Simulation summary

formula; system; theory; smallest eigenvalue of the on-site force-constant matrix of Ta [eV/Å²]; intermediate principal value of the onsite force-constant tensor Φii of the tantalum atom [eV/Å²]; on-site force constant of Ta along the stiffest direction [eV/Å²]
corundum (aluminum oxide); tantalum-on-aluminum substitution (TaAl), charge-neutral, N↑ − N↓ = 2; r2SCAN; 28.5; 30.8; 30.8